Simulation summary

According to DFT-HSE06, Ba2AgTaO6 (Fm-3m) has a calculated minimum direct band gap of 1.77 eV and a calculated band gap in the presence of spin-orbit coupling of 1.66 eV.

According to DFT-r2SCAN, Nb3VMo (C2/m) has a ħω_p of 3.60 eV, a Fermi velocity v_F (rms) of 3.02 ×10⁵ m/s, a ρ_0 × λ of 12.8 ×10⁻¹⁶ Ω m², a lowest plasma frequency ω_p of 3.50 eV, a max. plasma freq. of 3.74 eV and a ρ × λ (best axis) of 11.3 ×10⁻¹⁶ Ω m².

At the DFT-r2SCAN level, Ta3Rh2Pt3 (Immm) (remark: metallic, and in good metals electrons carry most of the heat) shows a B/G of 2.33, a longitudinal sound velocity of 4.83 km s⁻¹, a shear wave velocity of 2.52 km s⁻¹, an average sound speed v_avg of 2.82 km s⁻¹, a Debye temperature of 336 K and an amorphous limit of the lattice thermal conductivity of 0.88 W m-1 K-1.

At the DFT-r2SCAN level, Nb12RhAu3 (Pmmm) shows an imaginary part of the dielectric constant due to interband transitions at 0.5 eV of 133, an imaginary part of the dielectric constant due to interband transitions at 0.75 eV of 92, an imaginary part of the dielectric constant due to interband transitions at 1 eV of 66, an imaginary part of the dielectric constant due to interband transitions at 1.25 eV of 50, an imaginary part of the dielectric constant due to interband transitions at 1.5 eV of 44 and an imaginary part of the dielectric constant due to interband transitions at 2 eV of 33.

At the DFT-r2SCAN level, Pd2Cu2Au (C2/m) shows a density of electronic states at ε_F of 0.30 per eV per atom.

According to r2SCAN+U, Ac2NiCoO6 (R-3) has an effective mass of electrons of 0.59 mₑ.

According to r2SCAN+U, BaEr2NiO5 (Immm) has a shortest Ni–O distance of 1.87 Å, a shortest Er–O distance of 2.22 Å and a shortest Ba–O distance of 2.85 Å.

At the DFT-r2SCAN level, Fe3Ni12Cu (P4/mmm) shows a ħω_p of 6.04 eV, a Fermi velocity v_F (rms) of 4.92 ×10⁵ m/s, a ρ_0 × λ of 9.01 ×10⁻¹⁶ Ω m², a lowest plasma frequency ω_p of 5.92 eV, a max. plasma freq. of 6.10 eV and a ρ × λ (best axis) of 8.27 ×10⁻¹⁶ Ω m².

According to r2SCAN+rVV10, HfZr3Bi2Sb2 (P3m1) has a shortest Hf–Sb distance of 2.83 Å, a shortest Zr–Sb distance of 2.85 Å, a shortest Hf–Bi distance of 3.00 Å and a shortest Zr–Bi distance of 3.03 Å.

According to r2SCAN + SOC, KMnSnCl5 (C2/c) has a magnetic anisotropy constant K of 0.011 MJ/m³ and a MCA energy of 0.016 meV per magnetic atom.

At the r2SCAN+rVV10 level, CrZr3Se8 (R-3m) shows a number of 3d electrons per chromium atom in filled states of 4.7, a chromium 3d band centre (filled states only, Fermi level at zero) of -1.84 eV, a number of 4d electrons per zirconium atom in filled states of 2.7, a number of 4p electrons per selenium atom in filled states of 4.5 and a selenium 4p band centre (filled states only, Fermi level at zero) of -2.23 eV.

At the DFT-r2SCAN level, Y2Sc3Sn2 (C2/m) shows a number of 4d electrons per yttrium atom in filled states of 2.1, an yttrium 4d band centre (filled states only, Fermi level at zero) of -1.34 eV, a number of 3d electrons per scandium atom in filled states of 1.8, a scandium 3d band centre (filled states only, Fermi level at zero) of -1.18 eV, a number of 5s electrons per tin atom in filled states of 1.4 and a tin 5s band centre (filled states only, Fermi level at zero) of -7.66 eV.

At the DFT-r2SCAN level, Ba2Mg6Au3 (P-62m) shows an average Bader charge of Ba of 1.23 e, an average Bader charge of Mg of 0.88 e and an average Bader charge of Au of -2.58 e.

According to r2SCAN+U, K3V2MoO8 (P-3m1) has an effective mass of electrons of 3.20 mₑ.

At the r2SCAN+rVV10 level, NpCl6 (R-3) shows an unsigned on-site spin magnetic moment (Np, w/ SOC) of 1.23 μB.

At the DFT-HSE06 level, Ni6InP (R-3m) shows a calculated E_gap of 0.0 eV.

According to r2SCAN+rVV10, C15H23NO5 (P1) has an n-type DOS effective mass of 7.2 mₑ, a CB effective density of states at 300 K of 4.9e+20 per cm³, an energy distance from the lowest conduction band to the next of 1.73 eV, a hole effective mass m_p* of 2.9 mₑ, a m_h* (DOS) of 5.9 mₑ and a hole effective density of states (Nv) at 300 K of 3.6e+20 per cm³.

According to r2SCAN+rVV10, C15H24N2O4 (P1) has a number of 2p electrons per carbon atom in filled states of 2.8, a VBM-referenced center of mass of the occupied C 2p partial DOS of -4.37 eV, a number of 1s electrons per hydrogen atom in filled states of 0.6, a VBM-referenced center of mass of the occupied H 1s partial DOS of -5.17 eV, a number of 2p electrons per oxygen atom in filled states of 4.7 and a VBM-referenced center of mass of the occupied O 2p partial DOS of -2.60 eV.

According to r2SCAN+rVV10, C3H9B3Cl9N3Si3 (R3c) has an E_form of -0.9 eV atom⁻¹.

At the DFT-r2SCAN level, CaRh2Al (P4/mmm) shows a CIELAB lightness L* of 80, an a* (CIELAB colour) of -1, a CIELAB b* (+ yellow, − blue) of 8 and a C* (CIELAB color) of 8.

According to r2SCAN+U+rVV10, V3OI7 (P3m1) has a magnetization of 0.21 T.

At the r2SCAN+rVV10 level, C32H28N4NiO8 (P-1) shows an opposite-spin valence band edge below the VBM of 0.34 eV and a conduction band edge splitting ΔE_c between spin channels of 0.00 eV.

According to DFT-HSE06, Cu2AsS4 (I-42m) has a highest Cu on-site moment magnitude within atom-centered spheres of 0.19 μB and a highest S on-site moment magnitude within atom-centered spheres of 0.11 μB.

At the DFT-r2SCAN level, CaPdZnSn2 (I-4m2) shows a CIELAB lightness L* of 74, an a* (CIELAB colour) of -2, a CIELAB b* (+ yellow, − blue) of -8 and a C* (CIELAB color) of 9.